[r2SCAN on HSE06 geometries] monoclinic ZrO2 in P21/c, Ru on Zr's site, charge -3, spin 1/2, about C1 symmetry, nucleus: Zr with 7 O at 1.98 to 2.30 Å, 3.65 Å from the atom with the most spin (remark: not checked against measurements; this charge is never the stable one; the sign means little, as η is near 1): ⁹¹Zr quadrupole coupling constant CQ = -34.4 MHz